At the LDA level, SnTiS2Te2 [Pm, #6] shows a mean atomic volume of 24.8 Å³/atom.

According to LDA, Na3TaSe4 (sodium tantalum selenide) [I-43m, #217] (remark: without LO-TO splitting) has a highest-frequency Γ mode without LO–TO splitting of 268 cm-1.

According to GGA-PBEsol, C54 RuAl2 (uniaxial [100] strain of -2%) (remark: without LO-TO splitting) has a highest-frequency Γ mode without LO–TO splitting of 479 cm-1.

According to r²SCAN, V4CrN5 (vanadium chromium nitride) [I4/m, #87] has a formation energy per atom of -1.10 eV atom⁻¹.

According to GGA-PBE, ordered Hf0.25Zr0.5Ti0.25Si [Pm, #6] (uniaxial [001] strain of -2%) has a mean atomic volume of 16.8 Å³/atom.

At the GGA-PBEsol level, ordered AlSb0.5As0.5 [R3m, #160] ((0001)-plane biaxial strain: -2.4%) shows a calculated minimum vertical band gap of 0.554 eV.

At the r²SCAN level, ordered Hg0.25Zn0.75Se0.5Te0.5 [Pmm2, #25] shows a lattice parameter a of 4.233 angstrom, a lattice constant b of 4.255 angstrom, a c of 12.07 angstrom, a ρ of 6.185 g/cm^3, a ⟨d_NN⟩ of 2.554 angstrom and a minimum first-shell distance around Hg of 2.682 angstrom.

According to PBE+D4, a sheet of Sb2Te3 has an average in-plane Young's modulus of the sheet of 59.43 N/m.